| compound | symmetry | case | method | longest center-to-vertex distance in the Ga coordination polyhedron [Å] | average transverse strain [%] |
|---|---|---|---|---|---|
| Al2AsGaIn3N5 | No. 8 | -1.5% uniaxial strain along [010] | r2SCAN | 2.319 | 0.388 |